near-interfacial V_O center in the SiO2 (amorphous)/β-Ga2O3(010) stack, site 5.3 Å inside β-Ga2O3, measured from interface 1, coordinated by 3 Ga by HISS (remark: one site in one model; the same calculation in HSE06 missed its lab check) -> U_eff = E(q+1) + E(q−1) − 2E(q) at q = +1 -0.75 eV
N replacing O near the interface of an amorphous Al2O3 layer on amorphous InGa3Zn2O8, at a depth of 6.3 Å in amorphous InGa3Zn2O8 from interface 1, with 1 Ga, 2 In and 1 Zn nearest neighbors by HSE (remark: one site in one model; includes a wider rearrangement of the stack; a lower state of another sort isn't counted; not converged with the cell's size; an unsure charge correction; its depth differs with its charge; this method missed its lab check) -> U_eff = E(q+1) + E(q−1) − 2E(q) at q = +3 0.93 eV
an As vacancy near the interface of pseudomorphic Al0.25Ga0.75As on GaAs(001), 3.5 Å into the GaAs from interface 1, at a site bonded to 4 Ga by TASK (remark: one site in one model; the same calculation in HSE06 missed its lab check) -> U_eff = E(q+1) + E(q−1) − 2E(q) at q = +2 -0.34 eV, U_eff = E(q+1) + E(q−1) − 2E(q) at q = +1 1.07 eV, U_eff = E(q+1) + E(q−1) − 2E(q) at q = 0 -0.09 eV
V_Ga near the interface of HfO2 with the (0001) face of GaN, depth 4.2 Å in GaN, interface 2 = N-polar (000-1) GaN meeting HfO2, 4 N nearest neighbours by r²SCAN (remark: one site in one model; the same calculation in HSE06 missed its lab check) -> U_eff = E(q+1) + E(q−1) − 2E(q) at q = -1 0.24 eV, U_eff = E(q+1) + E(q−1) − 2E(q) at q = -2 0.41 eV